ZnMn2O4 (I41/amd) / DFT-PBE / enthalpy of formation -1.61 eV atom⁻¹ [observed: formation enthalpy = -1337 kJ/mol (hetaerolite, 298.15 K)]